Calculated properties

* Cu6InSn (11-20) surface (P-6m2, No. 187), 13.6 Å film: HISS work function φ 4.3 eV
* CaAuCuGe2 (100) surface (I-4m2, No. 119), 8.5 Å film: GGA-PBEsol work function φ 4.2 eV
* V2W (P-3m1), (10-10) surface, 7.3 Å film: DFT-LDA work function φ 4.1 eV
* ScZrIn (100) surface (I4mm, No. 107), 4.9 Å film: r²SCAN work function φ 3.3 eV
* Ba2YS3, (010)-oriented film, about 13 Å thick (on the ordered crystal's own axes), with Te for the outermost S: rev-vdW-DF2 work function φ 3.5 eV
* TiCoNiZn (110) surface (F-43m, No. 216), 4.1 Å film: HISS (remark: doubtful) work function φ 4.2 eV
* Ti4RuFe3 (P4/mmm), (110) surface, 10.4 Å film: HSE work function φ 4.6 eV
* PdZn5 (010) surface (Cmmm, No. 65), 11.5 Å film: HSE work function φ 4.3 eV
* Hf2CSb (11-20) surface (P6_3/mmc, No. 194), 5.1 Å film: r²SCAN+SOC work function φ 4.0 eV
* FeCo8Ni3 (10-10) surface (P-31m, No. 162), 3.7 Å film: GGA-PBEsol work function φ 4.6 eV
* Nb2Se (P4/nmm, No. 129), 2D slab, 2 layers: DFT-LDA work function φ 4.2 eV
* NbGeTe4, 2D slab: rMS-RPBEl work function φ 4.3 eV